Simulation summary

a substrate-free Hf0.5Zr0.5O2 film 5 cation layers thick, cut parallel to the (-111) plane of the monoclinic P21/c crystal (Hf/Zr in alternate layers, double-sided adsorption, 4 HF per side, cell area 44 Å²) was studied in r²SCAN+rVV10 (remark: not checked against measurements), where its surface stress f along the 6.73 Å cell axis (f > 0 for tension) equals -0.30 N/m, its surface stress f_⊥ (perpendicular to the 6.73 Å cell edge, positive for tension) equals -1.08 N/m and its surface shear stress magnitude along the 6.73 Å cell vector equals 0.48 N/m.